{"formula": "NbCrN2", "sg": "P4/mmm", "case": "+1.5% uniaxial strain along [100]", "xc": "PBEsol", "magnetic moment per atom [μB per atom]": 0.59}
{"formula": "Nb2CSi", "sg": "R-3m", "xc": "PET-OMAD-S (machine-learned potential)", "ΔEf [eV atom⁻¹]": -0.52}